First-principles data

Within PBEsol, CuAl in P2₁/m (biaxially strained by +2% in the (010) plane, cell otherwise fixed) is found to have an electronic density of states near the Fermi level (within about 0.2 eV) of 0.225 states/eV per atom and a mean in-plane stress σ∥ (positive = tensile) of 4.700 GPa.

MnPtGe in P63/mmc was studied in PET-OMat-S (machine-learned potential), where its polycrystalline shear modulus in the Voigt-Reuss-Hill approximation equals 30.68 GPa, its VRH Young's modulus equals 84.10 GPa, its elastic tensor component C11 equals 202.0 GPa, its elastic tensor component C12 equals 136.2 GPa, its elastic tensor component C13 equals 69.02 GPa and its elastic tensor component C33 equals 110.4 GPa.